Calculated properties

compound & symmetry & functional & formation energy per atom [eV/atom] \\
\hline
Li2SrSnO4 & I-42m & r²SCAN+rVV10 & -2.31 \\
NpPd$_{3}$ & Pm$\bar{3}$m & DFT (r2SCAN) & -0.72 \\
TlSr$_{4}$O$_{5}$ & I4/m & r²SCAN+rVV10 & -2.57 \\
Ba2Cu3VS6 & C2/c & r²SCAN+rVV10 & -1.27 \\
ZrTi$_{2}$Fe$_{9}$ & R$\bar{3}$m & DFT (r2SCAN) & -0.14 \\
TmRu2 & P63/mmc & DFT (r2SCAN) & -0.41 \\
Cu$_{2}$MoO$_{4}$ & Fddd & r²SCAN+U & -1.29 \\
Ta$_{8}$Ir & R$\bar{3}$ & optB86b-vdW & -0.19 \\
CuCd$_{2}$GaS$_{4}$ & Cm & DFT (r2SCAN) & -0.68 \\
Co$_{5}$Ni$_{4}$ & I4/mmm & DFT (r2SCAN) & 0.00 \\
Al$_{4}$SiO$_{8}$ & C2/m & r²SCAN+rVV10 & -3.24 \\
BaBAsO5 & P3121 & hybrid DFT (HSE06) & -2.30 \\